{"compound": "Al2Ag4Mg", "space_group": "R-3m", "system": "(0001) slab, 20.8 Å thin film", "method": "PBEsol+SOC", "density of states within about 0.2 eV of the Fermi energy [states/eV per atom]": 0.278}
{"compound": "Ni2YLaGe4", "space_group": "Amm2", "system": "(110) slab, 4.4 Å thin film", "method": "MS-B86bl", "density of states within about 0.2 eV of the Fermi energy [states/eV per atom]": 0.590}
{"compound": "Al4Pt2Co", "space_group": "R-3m", "method": "r²SCAN+rVV10", "density of states within about 0.2 eV of the Fermi energy [states/eV per atom]": 0.150}
{"compound": "InTi3", "space_group": "I4/mmm", "method": "DFT-PBEsol", "density of states within about 0.2 eV of the Fermi energy [states/eV per atom]": 0.958, "avg. Fermi velocity v_F [10⁵ m/s]": 2.394}
{"compound": "PtY3Mg3Si2", "space_group": "P-62m", "system": "(10-10) slab, 12.4 Å thin film", "method": "r²SCAN+SOC", "density of states within about 0.2 eV of the Fermi energy [states/eV per atom]": 0.368}
{"compound": "AgPdSr2", "system": "(110) slab, approx. thickness 13 Å, Li instead of the outermost Ag", "method": "DFT-PBEsol", "remark": "doubtful", "density of states within about 0.2 eV of the Fermi energy [states/eV per atom]": 0.577}
{"compound": "Zn4Cr", "space_group": "I4/m", "system": "(110) slab, 8.4 Å thin film", "method": "DFT-HSE06", "density of states within about 0.2 eV of the Fermi energy [states/eV per atom]": 0.278, "largest on-site spin moment [μB]": 3.827}
{"compound": "AlAuCa", "space_group": "P4/nmm", "method": "MS-B86bl", "density of states within about 0.2 eV of the Fermi energy [states/eV per atom]": 0.492}
{"compound": "Ga2Ni2Sr", "space_group": "Fddd", "system": "(010) slab, 7.8 Å thin film", "method": "DFT-r2SCAN", "density of states within about 0.2 eV of the Fermi energy [states/eV per atom]": 0.574}
{"compound": "SrPtGa3", "space_group": "Cmcm", "system": "(100) surface, 6.3 Å film", "method": "DFT-HSE06", "density of states within about 0.2 eV of the Fermi energy [states/eV per atom]": 0.380}
{"compound": "CrBa3N3", "space_group": "P6_3/m", "system": "(0001) slab, 8.1 Å thin film", "method": "r²SCAN+rVV10", "density of states within about 0.2 eV of the Fermi energy [states/eV per atom]": 0.310}
{"compound": "Ta3Mo", "space_group": "P4/nmm", "method": "DFT-r2SCAN", "density of states within about 0.2 eV of the Fermi energy [states/eV per atom]": 1.067}
{"compound": "ZnCaBa", "system": "(100) slab, thickness ≈ 14 Å, indices referred to the ordered cell", "method": "vdW-DF3-opt2", "density of states within about 0.2 eV of the Fermi energy [states/eV per atom]": 1.012}
{"compound": "CuV3", "space_group": "Cmmm", "method": "DFT (LDA)", "density of states within about 0.2 eV of the Fermi energy [states/eV per atom]": 0.944, "avg. Fermi velocity v_F [10⁵ m/s]": 3.169}
{"compound": "InSc2S", "space_group": "R3m", "system": "(11-20) slab, 8.8 Å thin film", "method": "DFT-PBEsol", "density of states within about 0.2 eV of the Fermi energy [states/eV per atom]": 0.776}
{"compound": "SnIn6Ba2", "space_group": "P-3m1", "system": "(10-10) slab, 11.7 Å thin film", "method": "SG4", "remark": "doubtful", "density of states within about 0.2 eV of the Fermi energy [states/eV per atom]": 0.544}
{"compound": "NiTi2As", "space_group": "P2_1/m", "system": "(001) slab, 13.1 Å thin film", "method": "DFT-r2SCAN", "density of states within about 0.2 eV of the Fermi energy [states/eV per atom]": 0.980}
{"compound": "Ca2Ir2In", "space_group": "P4/mbm", "method": "DFT-r2SCAN", "density of states within about 0.2 eV of the Fermi energy [states/eV per atom]": 0.245}
{"compound": "Zn2SnAs3", "space_group": "Cc", "system": "(010) surface, 6.1 Å film", "method": "DFT-HSE06", "density of states within about 0.2 eV of the Fermi energy [states/eV per atom]": 0.694}
{"compound": "SnNi2Nb", "space_group": "Fm-3m", "system": "(110) slab, 8.7 Å thin film", "method": "DFT-r2SCAN", "density of states within about 0.2 eV of the Fermi energy [states/eV per atom]": 0.553}
{"compound": "ZnAg4Ca5", "space_group": "P4/mmm", "system": "(101) slab, 10.7 Å thin film", "method": "DFT-HSE06", "density of states within about 0.2 eV of the Fermi energy [states/eV per atom]": 0.523}
{"compound": "Cu2Ti3", "space_group": "I4/mmm", "method": "HISS", "density of states within about 0.2 eV of the Fermi energy [states/eV per atom]": 0.683}
{"compound": "KAgInCl6", "space_group": "C2", "method": "TM", "density of states within about 0.2 eV of the Fermi energy [states/eV per atom]": 0.603}
{"compound": "Pd8As2P", "space_group": "C2/m", "system": "(100) slab, 13.5 Å thin film", "method": "DFT-PBEsol", "density of states within about 0.2 eV of the Fermi energy [states/eV per atom]": 0.474}